hybrid DFT (HSE06) gives K3AgBr2 (I4/mmm) a calculated bandgap energy of 1.96 eV.